We ran HSE06 on r²SCAN+rVV10 geometries on TiO2 in the rutile structure ((100) film clamped to the lattice of RuO2, space group Pnn2) (remark: not checked against measurements) and found that its calculated Eg is 3.6 eV.
When the band of the torsion of OH bonded to Hf (the lower in wavenumber of 2 such; one mode per cell) on amorphous HfO2 surface model (OH coverage = 6.7 nm⁻²) (1.2 nm² cell) is calculated with r²SCAN+rVV10 (remark: one small patch, and a learned potential made the glass; less sure, as it couples to atoms that were held), the relative weight of the specified vibration in the band is 54 %.
When an adlayer of AlF on Al/Rh-terminated RhAl(110) (1.01 nm² cell) is calculated with optB88-vdW//rev-vdW-DF2 (remark: not checked against measurements), the average adsorption energy per adsorbate at a coverage of 11.9 nm⁻² (negative if bound) is -2.37 eV.
When Sc/F co-doped ZrO2 (antipolar o-phase, Pbca, 6.25% Sc on cation sites, 3.12% F on anion sites) (stress-free, one quasi-random Zr30Sc2O62F2 cell) is calculated with HSE06 on r²SCAN+rVV10 geometries (remark: not checked against measurements), the energy relative to the polar orthorhombic Pca2_1 phase is -6.2 meV per formula unit.